Computed values

Formula; Symmetry; Method; Result; measured
lanthanum lutetium aluminum oxide (LaLuAl2O6); Imm2; DFT-PBE; "density 7.167 g/cm³; mean distance to the nearest neighbour 1.994 Å; lattice constant a 5.338 Å; lattice constant b 7.545 Å; lattice constant c 5.337 Å; mean distance from the Lu site to its 5 nearest neighbours 2.303 Å"; -
delafossite CuScO2; R-3m; DFT-r2SCAN; "density 4.589 g/cm³; mean distance to the nearest neighbour 1.895 Å; lattice constant a 3.216 Å; lattice constant c 17.03 Å; mean distance from the Sc site to its 6 nearest neighbours 2.117 Å"; a = 3.22, c = 17.099 Å (delafossite)
MoSSe; P-6m2; PBE+D3(BJ); "density 6.224 g/cm³; mean distance to the nearest neighbour 2.463 Å; lattice constant a 3.209 Å; lattice constant c 12.38 Å; mean distance from the Mo site to its 6 nearest neighbours 2.463 Å"; -
Zn2GaAl3O8; Cm; DFT-PBE; "density 4.724 g/cm³; mean distance to the nearest neighbour 1.919 Å; lattice constant a 17.26 Å; lattice constant b 3.108 Å; lattice constant c 5.394 Å; β of the conventional cell 95.96 °"; -